Calculated properties

r2SCAN predicts that Ca2WO5 [C2, no. 5] (remark: signs depend on the cell's orientation) has a Pockels coefficient (r22) of 2.23 pm/V, a Pockels coefficient (r61) of 2.07 pm/V, a Pockels coefficient (r32) of 1.24 pm/V, a Pockels coefficient (r43) of 1.00 pm/V, a Pockels coefficient (r12) of 0.59 pm/V and a Pockels coefficient (r52) of -0.24 pm/V.

r²SCAN + spin-orbit coupling predicts that conduction-band electrons in WO2(TeO3) [Cc, no. 9] has a Seebeck coefficient at 600 K (doping 1e+18 per cm³) of -780 μV/K, a Seebeck coefficient at 600 K (doping 1e+19 per cm³) of -582 μV/K, a Seebeck coefficient at 600 K (doping 1e+20 per cm³) of -384 μV/K and a Seebeck coefficient at 600 K (doping 1e+21 per cm³) of -189 μV/K.